Ba4GeP (space group Fddd), neutral P vacancy, 24-atom cell
functional: HSE03
density of states within about 0.4 eV of the Fermi level: 0.586 states/eV per atom

Pt₂In₃ (space group P-3m1, trigonal)
functional: GGA-PBEsol
density of states within about 0.4 eV of the Fermi level: 0.267 states/eV per atom

TiV2C2 (space group Immm), N substituting for C, 12.5% N
functional: r2SCAN-L
density of states within about 0.4 eV of the Fermi level: 0.449 states/eV per atom

Pd2CuIn (space group P4/mmm), Co substituting for Cu, 1 in 8
functional: LDA
remark: doubtful
density of states within about 0.4 eV of the Fermi level: 0.378 states/eV per atom
spin polarisation near the Fermi level: -34.09 %

α-FeMoO₄, neutral iron interstitial (Feᵢ), simulation box of 24 atoms
functional: GGA-PBEsol
density of states within about 0.4 eV of the Fermi level: 0.437 states/eV per atom
spin polarisation near the Fermi level: -96.97 %
net spin moment of the cell: 18 μB
largest spin moment on one atom: 3.337 μB

Pt₅TlP (space group P4/mmm, tetragonal), neutral thallium on the phosphorus site (Tl_P), simulation box of 28 atoms
functional: GGA-PBEsol
density of states within about 0.4 eV of the Fermi level: 0.360 states/eV per atom

LaRhP (space group I4₁md, tetragonal), yttrium-on-lanthanum substitution (Y_La), 1-in-10 replacement
functional: GGA-PBEsol
density of states within about 0.4 eV of the Fermi level: 0.569 states/eV per atom

LaY₁₄Zr (space group P4/mmm, tetragonal), neutral yttrium-site vacancy (V_Y) (site 2 of 5), simulation box of 32 atoms
functional: r²SCAN
density of states within about 0.4 eV of the Fermi level: 1.605 states/eV per atom

Rh2PtIn (space group I4/mmm)
functional: HSE
density of states within about 0.4 eV of the Fermi level: 0.798 states/eV per atom

BaZn₃Ga₄ (space group P4/mmm, tetragonal)
functional: HSE12s
remark: doubtful
density of states within about 0.4 eV of the Fermi level: 0.322 states/eV per atom

La₆Ga₂NO (space group I4/mmm, tetragonal), zirconium-on-lanthanum substitution (Zr_La), 1-in-18 replacement
functional: GGA-PBEsol
density of states within about 0.4 eV of the Fermi level: 0.657 states/eV per atom

Zr₅Fe₂Pd (space group I4/mcm, tetragonal), nickel-on-iron substitution (Ni_Fe), 1-in-8 replacement
functional: r²SCAN
density of states within about 0.4 eV of the Fermi level: 0.879 states/eV per atom

ikunolite (Bi₄S₃), phosphorus-on-sulfur substitution (P_S) (6-fold site), 1-in-12 replacement
functional: vdW-DF2
density of states within about 0.4 eV of the Fermi level: 0.172 states/eV per atom

Y2Pt2Sn (space group P4/mbm), Ag substituting for Pt, 1 in 12
functional: HSE
density of states within about 0.4 eV of the Fermi level: 0.393 states/eV per atom

Ge2Si3C3 (space group Pm), Al substituting for C (site 1 of 3), 1 in 12
functional: GFN1-xTB (tight binding)
density of states within about 0.4 eV of the Fermi level: 0.097 states/eV per atom

WHg₂TlF₆ (space group Immm, orthorhombic), oxygen-on-fluorine substitution (O_F) (site 1 of 2), 1-in-18 replacement
functional: GGA-PBEsol
density of states within about 0.4 eV of the Fermi level: 0.644 states/eV per atom